{"compound": "orthorhombic Mn2GeSe4", "space_group": "Cmmm", "method": "AM05", "remark": "not the ground state", "density of states within about 0.2 eV of the Fermi level [states/eV per atom]": 0.365, "largest spin moment on one atom [μB]": 4.070}
{"compound": "tetragonal CuZrP2", "space_group": "P4/nmm", "method": "DFT-r2SCAN", "formation energy [eV/atom]": -0.85}